First-principles data

1. CaO5SiZr (C2/c): r2SCAN (remark: has imaginary modes) largest imaginary phonon frequency -73 cm^-1, ω_max 1007 cm^-1, highest LO phonon frequency at Γ 1002 cm^-1
2. AgAsO3 (C2/m): r2SCAN (remark: has imaginary modes) largest imaginary phonon frequency -19 cm^-1, ω_max 755 cm^-1
3. filled skutterudite As12Fe4La (Im-3): r2SCAN (remark: has imaginary modes) largest imaginary phonon frequency -117 cm^-1, ω_max 304 cm^-1
4. potassium niobate (Amm2): r2SCAN (remark: has imaginary modes) largest imaginary phonon frequency -39 cm^-1, ω_max 907 cm^-1, highest LO phonon frequency at Γ 826 cm^-1
5. Cs2RbBiF6 (Fm-3m): r2SCAN (remark: has imaginary modes) largest imaginary phonon frequency -77 cm^-1, ω_max 469 cm^-1
6. LaMnO4Sr (Cmcm): r2SCAN+U (remark: has imaginary modes) largest imaginary phonon frequency -394 cm^-1
7. potassium ruthenate (Pnma): r2SCAN (remark: has imaginary modes) largest imaginary phonon frequency -47 cm^-1, ω_max 870 cm^-1, highest LO phonon frequency at Γ 870 cm^-1
8. GeO7Y3 (C2221): r2SCAN (remark: has imaginary modes) largest imaginary phonon frequency -47 cm^-1
9. CsTl2Sb2Cl9 (P-3m1): r2SCAN+rVV10 (remark: has imaginary modes) largest imaginary phonon frequency -43 cm^-1, ω_max 305 cm^-1
10. Ba3S8Ta2 (R-3m): r2SCAN+rVV10 (remark: has imaginary modes) largest imaginary phonon frequency -46 cm^-1, ω_max 488 cm^-1, highest LO phonon frequency at Γ 488 cm^-1
11. SnAsSe3 (P63mc): r2SCAN+rVV10 (remark: has imaginary modes) largest imaginary phonon frequency -79 cm^-1, ω_max 227 cm^-1
12. AlBiGa2O6 (C2/c): r2SCAN (remark: has imaginary modes) largest imaginary phonon frequency -22 cm^-1, ω_max 937 cm^-1, highest LO phonon frequency at Γ 937 cm^-1